Within r²SCAN on r²SCAN+rVV10 geometries, a surface Co atom (bonded to H and 9 Co, and to C of the adsorbate; 0.1 Å above the adsorbate-free surface's top heavy atom) beside intact adsorbed AlMe2Cl on Co(0001) (clean surface) (areal coverage of 1.19 per square nanometer) (remark: partly dissociated, with a bond stretched by over 18%; at best metastable, as a reacted form is lower) is found to have a Co Bader charge (ground state) of 0.07 e, a QTAIM charge of Co in the presence of the core hole, including the hole's charge of -0.03 e, a ground-state μ_spin(Co) of 1.78 Bohr magnetons and a local spin moment of Co in the presence of the core hole of 0.49 Bohr magnetons. A random distribution of I on the Mo sublattice of molybdenum (Mo) (space group Im-3m, cubic) (3.0 defects per 100 lattice sites) was studied in DFT (PBEsol), where its N(EF) equals 0.61 states/(eV atom). the aqueous equilibrium [Au(NH2OH)(H2O)]⁺ ⇌ [Au(NH2OH)(OH)] + H⁺ (ligand, in any protonation state: hydroxylamine) was studied in ωB97M-V/SMD//B3LYP-D4 with no outer waters and a literature proton hydration energy (remark: this method missed its lab check; the method's mean absolute error on like measurements is 4.1 log units), where its pKa value at 25 °C equals 2.4 and its standard-state reaction Gibbs free energy (25 °C) equals 13.4 kJ/mol. A C atom (bonded to N and 2 C; C-N 1.36 Å, C-C 1.40 to 1.41 Å) of intact adsorbed benzotriazole on TiO2(101) (anatase, clean surface) (areal coverage of 0.86 per square nanometer) was studied in r²SCAN ΔSCF on r²SCAN+rVV10 geometries (remark: not checked against measurements), where its core-level C 1s binding-energy shift (relative to C bonded to N and 2 C in gaseous benzotriazole, 1.38, 1.40 and 1.41 Å from its heavy neighbours) equals -0.15 eV, its initial-state part of the C 1s shift (relative to C bonded to N and 2 C in gaseous benzotriazole, 1.38, 1.40 and 1.41 Å from its heavy neighbours) equals 0.90 eV and its final-state (screening) part of the C 1s shift (relative to C bonded to N and 2 C in gaseous benzotriazole, 1.38, 1.40 and 1.41 Å from its heavy neighbours) equals -1.05 eV. The reaction La-O + HF → La-F + H-O of one molecule with one La-O bond in amorphous La2Hf2O7 (at one 2.43 Å bond picked for a low transition state, with the attacked La bonded to 5 O, and the leaving O to 1 Hf and 2 La at angles of 118° and 129° to the bond, in the product) was studied in r²SCAN+rVV10 (remark: a learned potential made the glass; other bonds change too; the molecule falls apart with no barrier; the attacked bond doesn't fully break), where its net charge on the attacked La by Bader partitioning equals 2.18 e, its atoms-in-molecules (AIM) net charge of the leaving oxygen equals -1.32 e, its Bader charge of the molecule-derived F equals -0.84 e and its net atomic charge of the transferred H from Bader analysis equals 0.59 e. Within r²SCAN+rVV10 on rescaled r²SCAN geometries, oxygen trapped by the niobium vacancy in niobium diboride (NbB2) (space group P6/mmm, hexagonal) (O neighboring 2 B, incl. Nb vacancy formation, μ_O from H2O with H2 as product, μ_Nb from pure Nb) (remark: not checked against measurements; the real crystal is probably full of vacancies, unlike this ideal one) is found to have a solution energy without ZPE correction of 4.28 eV and a solution energy E_sol with r²SCAN ZPE of 4.09 eV. Within r2SCAN meta-GGA, Ti diffusion in fcc Rh (bulk) (remark: this method missed its lab check) is found to have an Arrhenius activation energy for diffusion, including any point-defect formation term of 3.72 eV. Within binary-encounter-Bethe (BEB) theory on Hartree-Fock orbitals with an ωB97M-V threshold, gaseous Pd(OH)(hfac) (name: (hexafluoroacetylacetonato)(hydroxo)palladium) (remark: not checked against measurements) is found to have a Maxwellian EII rate coefficient at kT_e = 2 eV of 2e-16 m³/s, a Maxwellian EII rate coefficient at kT_e = 3 eV of 1.8e-15 m³/s, a Maxwellian EII rate coefficient at kT_e = 5 eV of 1.4e-14 m³/s and a Maxwellian EII rate coefficient at kT_e = 10 eV of 9.4e-14 m³/s. tetragonal (P42/nmc) HfO2 co-doped with 3.12 at.% Ba and 3.12 at.% W (cation basis) (zero stress, one Hf30BaWO64 special quasirandom structure (SQS)) was studied in DFT (PBEsol) (remark: the same calculation in r2SCAN+rVV10 missed its lab check; the tetragonal cell is distorted, and is tetragonal only on average), where its ΔE vs. Pca2_1 equals 38.9 meV per formula unit. An ordered monolayer of the carboxylic acid C13H26O2 (R-COOH → RCOO* + ½ H2, R = dodecyl) on unmodified ruthenium (10-10) was studied in optB88-vdW on rev-vdW-DF2 geometries (remark: this kind of calculation missed its lab check), where its most favorable packing density by energy per molecule (3.49 or 4.36) equals 4.36 molecules/nm². the elementary step Al(C2H5)F2* → AlF2* + C2H5* on RuAl(110) with mixed Al/Ru termination was studied in RPBE//rev-vdW-DF2 (remark: this method puts whole depositions too far uphill), where its ΔE_rxn (species adsorbed separately) equals -0.16 eV. The reaction O-H* + WF6 → O-WF5* + HF (first ligand exchange) on AlN(10-10) with OH on every surface Al and H on every surface N, one per atom (lateral cell area of 0.93 nm²) was studied in r²SCAN+rVV10, where its transition-state interatomic distance of the H–F bond made in the reaction equals 1.04 Å, its transition-state interatomic distance of the W–O bond made in the reaction equals 1.82 Å, its transition-state interatomic distance of the O–H bond broken in the reaction equals 1.33 Å, its transition-state interatomic distance of the W–F bond broken in the reaction equals 2.82 Å and its lower bound on ν_imag at the transition state equals 56 cm-1.